Computed values

When an O atom (bonded to 1 Si at 1.57 Å and 1 Mg at 1.84 Å with an angle of 123°; bonded to the added Mg; 4.6 Å into the amorphous SiO2 from the electrode's outer plane) at Mg on Si's site (3.2 Å into the amorphous SiO2 from the electrode's outer plane) in a stack of amorphous SiO₂ sandwiched between Mo(110) electrodes with 1.8 additional O atoms/nm² is calculated with r2SCAN ΔSCF (remark: atoms' shifts narrowly missed their lab check; one small model of the interface; the stack has a lower, rebuilt form; includes a wider rearrangement of the stack), the O 1s core-level shift relative to the same atom in the defect-free structure is -1.45 eV.
We ran PBEsol ΔSCF on r2SCAN+rVV10 geometries on an O atom (in O4Ru; bonded to Ru, and to Ga of the surface) of reacted RuO4 (split into O3Ru (on Ga and N) and O (on Ga)) on clean GaN(101̄0) surface (adsorption density 1.01 nm⁻²) (remark: not checked against measurements; other products may be lower; less sure, as electrons probably drifted into a level that the hole pulls down) and found that its O 1s core-level shift (CLS) from the line of O bound to Ru in gas-phase RuO₄ is -3.96 eV.
When an O atom (bonded to 1 Si at 1.65 Å, 1 Hf at 2.08 Å and 1 Zr at 2.31 Å; 3.2 Å from the defect's centre; 0.9 Å into the orthorhombic Hf0.5Zr0.5O2 from the interface) at an O vacancy (charge +2; 1.9 Å into the amorphous SiO2 from the interface) in a stack of orthorhombic Hf0.5Zr0.5O2(100) on amorphous SiO2 is calculated with r2SCAN ΔSCF on HSE06 geometries (remark: atoms' shifts narrowly missed their lab check; one small model of the interface; the alloy is an ordered stand-in; includes a wider rearrangement of the stack; atoms move off their sites; the defect has rebonded away from its first site), the O 1s core-level shift relative to the same atom in the defect-free structure is 1.44 eV.
We ran HSE06 ΔSCF on r2SCAN geometries on an O atom (neighbours In at 2.07 Å (which has 5 O), In at 2.12 Å (6 O), In at 2.20 Å (5 O); 2.66 Å from the defect) at interstitial H (charge -1; as H on metal; nearest metals In at 1.8 Å, In at 2.0 Å, In at 2.9 Å, In at 3.1 Å and In at 3.1 Å) in glassy In₂O₃ (remark: not checked against measurements; a learned potential made the glass; usually not the lowest form at this charge; includes a lasting rearrangement of the glass; without the cell's charged background, about 0.2 eV higher per unit of positive charge) and found that its O 1s BE shift vs. mean O BE of the defect-free film is -0.38 eV.
When an O atom (neighbours Ga at 1.82 Å (which has 4 O), Ga at 1.89 Å (4 O), In at 2.18 Å (6 O); 3.84 Å from the defect) at an O vacancy holding one H (charge +1; as H on metal; the missing O was bonded to 1 In and 2 Ga; nearest metals Ga at 1.6 Å, In at 2.2 Å, Ga at 2.8 Å, In at 3.4 Å and Ga at 3.6 Å) in amorphous In-Ga mixed oxide with a molar In-to-Ga ratio of 1:1 is calculated with HSE06 ΔSCF on r2SCAN geometries (remark: not checked against measurements; a learned potential made the glass; includes a lasting rearrangement of the glass; without the cell's charged background, about 0.2 eV higher per unit of positive charge), the O 1s BE shift vs. mean O BE of the defect-free film is -0.16 eV.
When an O atom (bonded to 2 Si at 1.63 to 1.66 Å with an angle of 137°; 3.3 Å from the defect's centre; 0.8 Å into the amorphous SiO2 from the interface) at interstitial H (charge 0; spin moment 1 μB; 2.0 Å into the amorphous SiO2 from the interface) in a stack of SiO2 on Si(111) is calculated with HSE06 ΔSCF (remark: atoms' shifts narrowly missed their lab check; one small model of the interface; the mean of any spin-split line; a bond of the stack has broken), the oxygen 1s binding energy minus its average over the interior of the amorphous SiO₂ lacking the defect is -1.10 eV.
We ran HSE06 ΔSCF on r2SCAN geometries on an O atom (neighbours Ga at 1.88 Å (which has 4 O), In at 2.13 Å (6 O), In at 2.26 Å (6 O)) in amorphous oxide with a metal composition of In:Ga:Zn = 3:2:1 (quenched, defect-free, sample ID 5) (remark: not checked against measurements; a learned potential made the glass) and found that its O 1s BE shift vs. mean O BE of the defect-free film is -0.16 eV.
When an O atom (of a hydroxyl; neighbours Ga at 1.89 Å (which has 5 O), Ga at 1.99 Å (4 O); H at 0.987 Å; 0.99 Å from the defect) at interstitial H (charge -1; as a hydroxyl; nearest metals Ga at 2.4 Å, Ga at 2.5 Å, Ga at 2.7 Å, Ga at 2.7 Å and Ga at 2.8 Å) in glassy Ga₂O₃ is calculated with r2SCAN ΔSCF (remark: a learned potential made the glass; metals trap two of the electrons; without the cell's charged background, about 0.2 eV higher per unit of positive charge), the O 1s BE shift vs. mean O BE of the defect-free film is 0.53 eV.
We ran LAK ΔSCF on r2SCAN geometries on an O atom (neighbours Ga at 1.98 Å (which has 4 O), Ga at 2.16 Å (6 O), In at 2.19 Å (6 O), In at 2.24 Å (5 O); 2.29 Å from the defect) at an O vacancy holding one H (charge +1; as H on metal; the missing O was bonded to 1 In and 2 Ga; nearest metals Ga at 1.8 Å, Ga at 2.0 Å, In at 2.6 Å, In at 3.3 Å and In at 3.3 Å) in amorphous In-Ga mixed oxide with a molar In-to-Ga ratio of 2:1 (remark: not checked against measurements; a learned potential made the glass; without the cell's charged background, about 0.2 eV higher per unit of positive charge) and found that its O 1s BE shift vs. mean O BE of the defect-free film is 0.46 eV.
We ran HSE06 ΔSCF on r2SCAN geometries on an O atom (neighbours In at 2.12 Å (which has 5 O), In at 2.15 Å (5 O), In at 2.21 Å (5 O), In at 2.58 Å (7 O)) in amorphous In-Ga oxide (In:Ga = 3:1) (defect-free, quenched sample 5) (remark: not checked against measurements; a learned potential made the glass) and found that its O 1s BE shift vs. mean O BE of the defect-free film is -0.58 eV.
We ran r2SCAN ΔSCF on HSE06 geometries on an O atom (bonded to 3 Hf at 1.98 to 2.27 Å; 3.7 Å from the defect's centre; 2.1 Å into the amorphous HfO2 from the interface) at an O vacancy (charge +2; 2.7 Å into the amorphous HfO2 from the interface) in a stack of HfO₂ film on the Si(001) substrate (remark: atoms' shifts narrowly missed their lab check; one small model of the interface; includes a wider rearrangement of the stack; atoms move off their sites) and found that its oxygen 1s binding energy minus its average over the interior of the amorphous HfO₂ lacking the defect is 0.33 eV.
We ran HSE06 ΔSCF on r2SCAN geometries on an O atom (neighbours Zn at 1.94 Å (which has 4 O), Zn at 1.97 Å (5 O), Zn at 1.99 Å (4 O), Zn at 2.06 Å (4 O)) in amorphous Ga-Zn oxide (Ga:Zn = 1:5) (defect-free, quenched sample 6) (remark: not checked against measurements; a learned potential made the glass) and found that its O 1s BE shift vs. mean O BE of the defect-free film is 0.04 eV.
When an O atom (neighbours Ga at 1.81 Å (which has 4 O), Ga at 1.81 Å (4 O), Zn at 2.07 Å (4 O); 3.29 Å from the defect) at an O vacancy (charge +2; the missing O was bonded to 2 Ga and 1 Zn; nearest metals Ga at 1.6 Å, Ga at 2.0 Å, Zn at 2.0 Å, Zn at 3.0 Å and Zn at 3.4 Å) in amorphous Ga-Zn mixed oxide with a molar Ga-to-Zn ratio of 1:1 is calculated with HSE06 ΔSCF on r2SCAN geometries (remark: not checked against measurements; a learned potential made the glass; includes a lasting rearrangement of the glass; without the cell's charged background, about 0.2 eV higher per unit of positive charge), the O 1s BE shift vs. mean O BE of the defect-free film is -0.25 eV.
When F on O's site next to Si on Ge's site in rutile GeO2 in P42/mnm (charge +1, atom: O with 1 Si at 1.70 Å and 2 Ge at 1.89 Å, 1.7 Å from the defect) is calculated with r2SCAN ΔSCF (remark: such values missed their lab check), the O 1s core-level shift (CLS) referenced to the ideal bulk crystal is 0.86 eV, the O 1s initial-state CLS vs. defect-free bulk is 0.55 eV and the final-state relaxation contribution to the O 1s BE shift from the perfect-lattice value is 0.31 eV.
We ran PBEsol ΔSCF on r2SCAN+rVV10 geometries on an O atom (in C5H7O2, which has no bond to the surface; bonded to C; accepting 2 H bonds from O; one of 2 alike) of reacted acetylacetone (enol) (split into C5H7O2 (with no bond to the surface) and H (on O)) on hydroxylated (111)-oriented MgO slab with 13.1 bridged OH groups per nm² (adsorption density 1.09 nm⁻²) (remark: not checked against measurements; other products may be lower) and found that its shift in oxygen 1s binding energy from that of oxygen bonded to carbon in acetylacetone vapor is -2.76 eV.
When an O atom (bonded to 3 Al at 1.73 to 1.94 Å; 1.9 Å from the defect's centre; 4.2 Å into the amorphous Al2O3 from the interface at the Ga face (0001) of Al0.25Ga0.75N) at an O vacancy (charge 0; 2.7 Å into the amorphous Al2O3 from the interface at the Ga face (0001) of Al0.25Ga0.75N) in a stack of Al₀.₂₅Ga₀.₇₅N(0001)–Al₂O₃ interface structure is calculated with HSE06 ΔSCF (remark: atoms' shifts narrowly missed their lab check; one small model of the interface; the glass has partly ordered; atoms move off their sites), the O 1s core-level shift relative to the same atom in the defect-free structure is 0.77 eV.
When an O atom (bonded to C, and to Ta of the surface; one of 4 alike) of intact adsorbed dicobalt hexacarbonyl tert-butylacetylene on adsorbate-free cubic-phase TaN(100) with structural distortion (adsorption density 0.65 nm⁻²) is calculated with PBEsol ΔSCF on r2SCAN+rVV10 geometries (remark: not checked against measurements; the thin slab distorts; the surface is metastable, as it has a lower form; a lower magnetic state wasn't used; partly dissociated, with a bond stretched by over 18%; the slab is probably too thin, so it may be 0.4 eV off), the ΔEB(O 1s) + Φ(adsorbate-free surface), relative to gaseous Co2(CO)6(HC≡CtBu), O bonded to C is -3.97 eV.
We ran LAK ΔSCF on r2SCAN geometries on an O atom (neighbours Zn at 1.98 Å (which has 4 O), Zn at 1.99 Å (4 O), Zn at 2.00 Å (4 O), In at 2.08 Å (5 O); 2.38 Å from the defect) at an O vacancy (charge +2; the missing O was bonded to 2 In and 2 Zn; nearest metals In at 2.4 Å, Zn at 2.5 Å, Zn at 2.7 Å, In at 2.8 Å and Zn at 2.9 Å) in amorphous In-Zn oxide (In:Zn = 1:2) (remark: not checked against measurements; a learned potential made the glass; includes a lasting rearrangement of the glass; without the cell's charged background, about 0.2 eV higher per unit of positive charge) and found that its O 1s BE shift vs. mean O BE of the defect-free film is 0.11 eV.
We ran PBEsol ΔSCF on r2SCAN geometries on Ge_Y–Hᵢ in C-type yttrium oxide (charge +2, on the Y site with 6 O at 2.25 to 2.33 Å, atom: O with 1 H at 0.99 Å, 3 Y at 2.28 to 2.33 Å and 1 O at 2.61 Å, 1.0 Å from the defect) (remark: such values missed their lab check) and found that its O 1s core-level shift (CLS) referenced to the ideal bulk crystal is 2.39 eV.
When a hydroxyl's O at an O vacancy holding two H (charge +2) in a-InGaZnO₄ model prepared by cooling at 3 K/ps is calculated with LAK ΔSCF on r2SCAN geometries (remark: a learned potential made the glass; without the cell's charged background, about 0.2 eV higher per unit of positive charge; some sites include a lasting rearrangement of the glass), the avg. ΔBE(O 1s) (8 sites, vs. mean O BE of the defect-free film) is 1.53 eV, the XPS binding-energy shift of O 1s from the oxygen average in the defect-free film (lowest value among 8 sites) is 0.73 eV and the O 1s core-level shift (CLS) from the mean O 1s BE of the defect-free film, maximum across 8 sites is 2.11 eV.
We ran LAK ΔSCF on r2SCAN geometries on an O atom (neighbours Ga at 1.89 Å (which has 5 O), Ga at 1.97 Å (5 O), Zn at 2.03 Å (4 O), In at 2.29 Å (5 O); 3.65 Å from the defect) at interstitial H (charge -1; as H on metal; nearest metals Ga at 1.8 Å, In at 1.9 Å, Ga at 2.2 Å, Ga at 3.2 Å and Ga at 3.3 Å) in amorphous In-Ga-Zn oxide (In:Ga:Zn = 1:4:1) (remark: not checked against measurements; a learned potential made the glass; usually not the lowest form at this charge; includes a lasting rearrangement of the glass; without the cell's charged background, about 0.2 eV higher per unit of positive charge) and found that its O 1s BE shift vs. mean O BE of the defect-free film is -0.72 eV.
When an O atom (of a hydroxyl; neighbours Zn at 1.99 Å (which has 4 O), Zn at 1.99 Å (3 O), Zn at 2.25 Å (4 O); H at 0.993 Å; 0.99 Å from the defect) at an O vacancy holding two H (charge +2; as one H on metal and a hydroxyl; the missing O was bonded to 4 Zn; nearest metals Zn at 1.9 Å, Zn at 1.9 Å, Zn at 2.1 Å, Zn at 3.2 Å and Zn at 3.4 Å) in amorphous In-Zn mixed oxide with a molar In-to-Zn ratio of 1:3 is calculated with HSE06 ΔSCF on r2SCAN geometries (remark: a learned potential made the glass; without the cell's charged background, about 0.2 eV higher per unit of positive charge), the O 1s BE shift vs. mean O BE of the defect-free film is 2.03 eV.
When an O atom (of a hydroxyl; neighbours Zn at 1.91 Å (which has 4 O), In at 2.29 Å (6 O); H at 0.974 Å; 0.97 Å from the defect) at an O vacancy holding two H (charge +2; as one H on metal and a hydroxyl; the missing O was bonded to 4 In; nearest metals In at 2.1 Å, In at 2.3 Å, In at 2.3 Å, In at 2.7 Å and Zn at 3.7 Å) in amorphous In-Zn oxide (In:Zn = 2:1) is calculated with LAK ΔSCF on r2SCAN geometries (remark: a learned potential made the glass; without the cell's charged background, about 0.2 eV higher per unit of positive charge), the O 1s BE shift vs. mean O BE of the defect-free film is 1.50 eV.
When an O atom (bonded to 1 Zn at 1.97 Å and 2 Hf at 2.00 to 2.18 Å; 3.5 Å from the defect's centre; 1.2 Å into the amorphous HfO2 from the interface) at an O vacancy (charge 0; 2.0 Å into the amorphous InGaZn4O7 from the interface) in a stack of amorphous HfO2 on amorphous InGaZn4O7 is calculated with HSE06 ΔSCF (remark: atoms' shifts narrowly missed their lab check; one small model of the interface; includes a wider rearrangement of the stack; atoms move off their sites), the oxygen 1s binding energy minus its average over the interior of the amorphous HfO₂ lacking the defect is 0.05 eV.